Crystal	Symmetry	Method	Result
LaGe	Cmcm, orthorhombic	r2SCAN	interband part of Im ε(ω) at a photon energy of 3 eV 16; interband part of Im ε(ω) at a photon energy of 5 eV 9.0
CaLa2Mg5	I4/mmm, tetragonal	r2SCAN	interband part of Im ε(ω) at a photon energy of 0.5 eV 99; interband part of Im ε(ω) at a photon energy of 0.75 eV 50; interband part of Im ε(ω) at a photon energy of 1 eV 33; interband part of Im ε(ω) at a photon energy of 1.25 eV 27; interband part of Im ε(ω) at a photon energy of 1.5 eV 23; interband part of Im ε(ω) at a photon energy of 2 eV 19
YMg4Ni	Pmma, orthorhombic	r2SCAN	interband part of Im ε(ω) at a photon energy of 3 eV 8.9; interband part of Im ε(ω) at a photon energy of 5 eV 3.6
Sc3Zr2Ag3	Immm, orthorhombic	r2SCAN	interband part of Im ε(ω) at a photon energy of 3 eV 11; interband part of Im ε(ω) at a photon energy of 5 eV 5.6
LaIn	Cmcm, orthorhombic	r2SCAN	interband part of Im ε(ω) at a photon energy of 0.5 eV 28; interband part of Im ε(ω) at a photon energy of 0.75 eV 33; interband part of Im ε(ω) at a photon energy of 1 eV 26; interband part of Im ε(ω) at a photon energy of 1.25 eV 19; interband part of Im ε(ω) at a photon energy of 1.5 eV 21; interband part of Im ε(ω) at a photon energy of 2 eV 20
ScIrGa4	Cmcm, orthorhombic	r2SCAN	interband part of Im ε(ω) at a photon energy of 3 eV 19; interband part of Im ε(ω) at a photon energy of 5 eV 9.7
LaAuIn2	I4/mmm, tetragonal	r2SCAN	interband part of Im ε(ω) at a photon energy of 3 eV 7.6; interband part of Im ε(ω) at a photon energy of 5 eV 6.1
SrLaAu2Ge2	Imm2, orthorhombic	r2SCAN	interband part of Im ε(ω) at a photon energy of 0.5 eV 35; interband part of Im ε(ω) at a photon energy of 0.75 eV 28; interband part of Im ε(ω) at a photon energy of 1 eV 18; interband part of Im ε(ω) at a photon energy of 1.25 eV 25; interband part of Im ε(ω) at a photon energy of 1.5 eV 26; interband part of Im ε(ω) at a photon energy of 2 eV 11
Hf5In3P	P63/mcm	r2SCAN	interband part of Im ε(ω) at a photon energy of 3 eV 12; interband part of Im ε(ω) at a photon energy of 5 eV 10
Ca3Au9Sn2	Immm	r2SCAN	interband part of Im ε(ω) at a photon energy of 3 eV 6.1; interband part of Im ε(ω) at a photon energy of 5 eV 5.6
Mg5Au6Sn	Cmmm	r2SCAN	interband part of Im ε(ω) at a photon energy of 0.5 eV 119; interband part of Im ε(ω) at a photon energy of 0.75 eV 87; interband part of Im ε(ω) at a photon energy of 1 eV 69; interband part of Im ε(ω) at a photon energy of 1.25 eV 40; interband part of Im ε(ω) at a photon energy of 1.5 eV 29; interband part of Im ε(ω) at a photon energy of 2 eV 17
CaPd2P2	P4/nmm, tetragonal	r2SCAN	interband part of Im ε(ω) at a photon energy of 0.5 eV 58; interband part of Im ε(ω) at a photon energy of 0.75 eV 43; interband part of Im ε(ω) at a photon energy of 1 eV 37; interband part of Im ε(ω) at a photon energy of 1.25 eV 30; interband part of Im ε(ω) at a photon energy of 1.5 eV 23; interband part of Im ε(ω) at a photon energy of 2 eV 9.6